Formula  Space group  Case  Method  Remark  Result
amorphous In$_{2}$O$_{3}$  -  In atom (bonded to 6 O at 2.10 to 2.31 Å), quenched sample no. 4, free of defects  LAK on r²SCAN geometries  such values missed their lab check, which had only other elements; a learned potential made the glass  QCC C_Q for In-115 168 MHz
atomic O adsorbed on Si-terminated PtSi(011) (axes b < a < c)  -  1.58 nm² of surface per periodic cell  RPBE//rev-vdW-DF2  not checked against measurements  adlayer formation energy per adsorbate at 0.6/nm², with gas-phase O$_{2}$ as the reference state -2.47 eV
substitutional Cl on the O site in amorphous In-Zn-O (In:Zn = 1:1)  -  -  HISS  a learned potential made the glass; not checked against measurements; the sites that gave a value needn't be typical  standard deviation over sites of the reaction energy for filling the O vacancy from ½Cl$_{2}$ (charge 0 when empty, +1 when filled, Fermi level at the CBM) 0.57 eV; standard deviation over sites of the reaction energy for filling the O vacancy from ½Cl$_{2}$ (charge +2 when empty, +1 when filled, Fermi level at the CBM) 0.75 eV
TiAl$_{3}$  No. 139  vacancy-mediated migration of Ta, substituting for Al, as a complex with a vacant Al site  RPBE on r²SCAN geometries  not checked against measurements; a lower, disordered structure isn't counted; the host rearranges differently round the pair and the lone vacancy  solute–vacancy binding energy (positive = attractive) 0.30 eV
amorphous In-Ga-Zn-O (In:Ga:Zn = 5:1:6)  -  Zn atom (bonded to 4 O; 3.66 Å from the defect) at interstitial H (charge +1; as a hydroxyl; nearest metals Zn at 2.5 Å, Zn at 2.6 Å, In at 2.6 Å, In at 2.6 Å and In at 2.8 Å)  DFT (r2SCAN)  such values missed their lab check; a learned potential made the glass; the sign means little, as η is near 1  ⁶⁷Zn NMR quadrupolar coupling parameter C_Q -22.1 MHz; η$_{Q}$ 0.91
gas-phase reaction Al(CH3O)Cl2 → AlHCl2 + HCHO  -  -  rev-vdW-DF2//PBE0-D3(BJ)  not checked against measurements  reaction enthalpy at 298 K 200.3 kJ/mol
gas-phase ion-pair formation e⁻ + BCl(OMe) → BCl⁻ + OCH3⁺ (rearranged) + e⁻  -  -  B2GP-PLYP-D3(BJ)//ωB97X-D3(BJ)  not checked against measurements  0 K thermochemical threshold energy 11.49 eV
wurtzite AlN  No. 186  interstitial Co atom (Co$_{i}$)  hybrid DFT (HSE06)  a lower state may be missing; less sure for a partly filled d or f shell; the host's gap may be too narrow; this method missed its lab check  (+2/+1) double donor level above the valence band 1.41 eV; (+2/+1) double donor level below the conduction band 4.19 eV; (+1/0) donor level above the valence band 4.37 eV; (+1/0) donor level below the conduction band 1.23 eV; (0/-1) acceptor level above the valence band 4.91 eV; (0/-1) acceptor level below the conduction band 0.69 eV